## TaHfS2Se2 (space group Cm)
DFT (LDA) results
density of states within about 0.2 eV of the Fermi energy: 0.362 states/eV per atom

## Sn3AuSb(001) slab (space group P21/c), slab thickness = 11.9 Å
hybrid DFT (HSE06) results
remark: doubtful
density of states within about 0.2 eV of the Fermi energy: 0.426 states/eV per atom

## Hf3Se4 (space group C2/m)
r2SCAN+SOC results
density of states within about 0.2 eV of the Fermi energy: 0.457 states/eV per atom

## YHfNi (space group P4/nmm), (100) surface, 13.3 Å film
DFT (r2SCAN) results
density of states within about 0.2 eV of the Fermi energy: 1.015 states/eV per atom

## Pd6La2B(0001) slab (space group R-3m), slab thickness = 5.1 Å
r2SCAN+SOC results
density of states within about 0.2 eV of the Fermi energy: 0.361 states/eV per atom

## W2Mo5 (space group I4/mmm), (101) surface, 9.3 Å film
hybrid DFT (HSE06) results
remark: doubtful
density of states within about 0.2 eV of the Fermi energy: 0.554 states/eV per atom

## InRuLa3, (10-10) slab, ca. 13 Å thick, in the ordered crystal's own setting
hybrid DFT (HSE06) results
density of states within about 0.2 eV of the Fermi energy: 0.520 states/eV per atom

## Ti3In (space group Fm-3m), (110) surface, 4.6 Å film
DFT (r2SCAN) results
remark: doubtful: the cells may differ in a second way, such as a distortion that only some of them made, so their differences needn't come from the stated change
density of states within about 0.2 eV of the Fermi energy: 0.967 states/eV per atom
electron spin polarization in an energy window around EF: 20.37 %
highest spin moment of any atom: 1.131 μB

## HfZr3Nb (space group P-1)
optB88-vdW results
density of states within about 0.2 eV of the Fermi energy: 1.279 states/eV per atom

## NiRu6Ta5(001) slab (space group Immm), slab thickness = 6.4 Å
DFT (r2SCAN) results
remark: doubtful
density of states within about 0.2 eV of the Fermi energy: 0.873 states/eV per atom

## TaNbMo2 (space group P4/mmm), (110) surface, 4.5 Å film
optB88-vdW results
density of states within about 0.2 eV of the Fermi energy: 1.416 states/eV per atom

## Au2Ag8In (space group C2/m), (001) surface, 12.5 Å film
hybrid DFT (HSE06) results
density of states within about 0.2 eV of the Fermi energy: 0.235 states/eV per atom

## Zr4InSiC2 (space group P-6m2), (11-20) surface, 5.0 Å film
DFT-PBEsol results
density of states within about 0.2 eV of the Fermi energy: 0.698 states/eV per atom

## AlCu2Ca(11-20) slab (space group R3m), slab thickness = 10.4 Å
hybrid DFT (HSE06) results
density of states within about 0.2 eV of the Fermi energy: 0.418 states/eV per atom

## TaW2Mo (space group Imm2), (010) surface, 11.2 Å film
DFT-PBEsol results
density of states within about 0.2 eV of the Fermi energy: 0.641 states/eV per atom

## Al3Fe2Ru(110) slab (space group P4/mmm), slab thickness = 6.2 Å
DFT-PBEsol results
density of states within about 0.2 eV of the Fermi energy: 1.044 states/eV per atom
electron spin polarization in an energy window around EF: -56.99 %
highest spin moment of any atom: 1.998 μB

## SnBa4P(101) slab (space group P4/mmm), slab thickness = 13.7 Å
hybrid DFT (HSE06) results
density of states within about 0.2 eV of the Fermi energy: 0.517 states/eV per atom

## NbMo (space group Fd-3m), (311) surface, 7.7 Å film
DFT-PBEsol results
density of states within about 0.2 eV of the Fermi energy: 1.026 states/eV per atom

## Sr6GeN2 (space group C2/m), (110) surface, 9.5 Å film
rev-vdW-DF2 results
density of states within about 0.2 eV of the Fermi energy: 0.597 states/eV per atom

## LaTe2S (space group Cmcm), ultrathin sheet, thickness of 2 layers
MS0 results
density of states within about 0.2 eV of the Fermi energy: 0.161 states/eV per atom

## Ni7Zr2 (space group C2/m)
DFT-PBEsol results
density of states within about 0.2 eV of the Fermi energy: 0.865 states/eV per atom

## GaZr3N(110) slab (space group Cmcm), slab thickness = 12.9 Å
vdW-DF3-opt2 results
density of states within about 0.2 eV of the Fermi energy: 0.794 states/eV per atom

## AlTa2Zr3C2(11-20) slab (space group P3m1), slab thickness = 4.7 Å
DFT (LDA) results
density of states within about 0.2 eV of the Fermi energy: 0.942 states/eV per atom

## Hf5CN4 (space group C2/m)
DFT (LDA) results
density of states within about 0.2 eV of the Fermi energy: 0.268 states/eV per atom